Calculated properties

r²SCAN predicts that Ca1 Ru2 Zn3 (P6/mmm) has a wavelength at the reflectance minimum of 410 nm and a R at the reflectance dip of 43 %.
r2SCAN+U+rVV10 predicts that C3H3MnNaO6 (P213) has a H–C nearest-neighbor distance of 1.11 angstrom, a C–O nearest-neighbor distance of 1.25 angstrom, a Mn–O nearest-neighbor distance of 2.19 angstrom and a Na–O nearest-neighbor distance of 2.32 angstrom.
r²SCAN gives FePd6Cu (P4/mmm) a D(EF) of 0.85 per eV per atom.
r²SCAN gives Al2 Cu1 Fe2 (R-3m) a mean atomic volume of 13 Å^3/atom.